DFT results

crystal & symmetry & case & functional & remark & result \\
\hline
BaVS3 & Cc & (010) surface, ending in S over Ba, from the bulk band edges & r²SCAN & - & electron affinity (EA) 3.24 eV \\
AuInO$_{2}$ (01$\bar{1}$5) surface & R$\bar{3}$m & outermost layer a half layer of Au, subsurface O & r²SCAN & - & surface relaxation Δz of the outer Au atoms (relative to the slab center, outward positive) -0.93 Å \\
Bi$_{5}$La$_{3}$Ti (10$\bar{1}$1) surface & P6$_{3}$/mcm & outermost layer a half layer of LaBi, subsurface Bi & r2SCAN+rVV10 & - & isotropic surface stress f (tensile positive) 0.7 N/m \\
ordered Mg$_{0.5}$Cd$_{0.5}$Te & Pmc2$_{1}$ & point defect Al$_{\mathrm{Mg}}$ & r2SCAN+rVV10 with HSE06 band edges & further charges may be stable & (1-/1+) transition level above the valence band 2.33 eV; (1-/1+) transition level below the conduction band 0.09 eV \\
GaInO$_{4}$Zn & R3m & point defect P$_{\mathrm{O}}$, at (0, 0, 0.1), Wyckoff 3a & r2SCAN with HSE06 band edges & further charges may be stable & (1-/1+) transition level above the valence band 2.96 eV; (1-/1+) transition level below the conduction band 0.05 eV \\
CFN$_{2}$Y & P2$_{1}$/m & point defect S$_{\mathrm{F}}$ & HSE & - & (1-/1+) transition level above the valence band 1.76 eV; (1-/1+) transition level below the conduction band 2.80 eV \\
CdGe$_{2}$P$_{4}$Zn & I$\bar{4}$ & point defect In$_{\mathrm{Cd}}$ & r2SCAN with HSE06 band edges & - & (0/1+) donor level above the valence band 1.82 eV; (0/1+) donor level below the conduction band 0.02 eV \\
wurtzite AlSb & P63mc & Ti on Al's site, in the growth that favours it most & r2SCAN+rVV10 with HSE06 band edges & - & defect formation energy E^f for a mid-gap Fermi level 1.71 eV \\